First-principles data

Formula & Symmetry & Case & Method & Result \\
\hline
LaYV$_{2}$O$_{8}$ & I-4m2, no. 119 & under an applied pressure of 9 GPa & r2SCAN+SOC & computed E$_{g}$ (direct) 3.465 eV \\
ScAuCo$_{4}$ & F-43m, no. 216 & - & r2SCAN & magnetization M 1.06 μB per atom \\